Computed values

* Tc3Ti in contact with ZrO2: r²SCAN (remark: a learned potential made the glass) work function of the metal surface exposed by separating the interface 3.94 eV, ideal work of separation with unrelaxed surfaces 3.35 J/m^2
* R-3m BaSiF6(10-10) on Fm-3m CaO(100), fit 2: r2SCAN+rVV10 with HSE06 band edges valence band discontinuity ΔE_v (positive if higher in BaSiF6) -4.59 eV, conduction band discontinuity ΔE_c (positive if higher in BaSiF6) 0.410 eV
* GaP/Al0.5625Ga0.4375P on GaP(001): HSE06 with spin–orbit coupling conduction band discontinuity ΔE_c (positive if higher in Al0.5625Ga0.4375P) -0.338 eV, valence band discontinuity ΔE_v (positive if higher in GaP) 0.331 eV, calculated bandgap of GaP 2.22 eV, calculated bandgap of Al0.5625Ga0.4375P 2.21 eV
* F-43m BN(100) on Pbca HfO2(010): r2SCAN+rVV10 work of separation (WoS) 4.90 J/m^2, shortest interatomic distance across the interface 1.55 Å, interface dipole (ID) 4.66 eV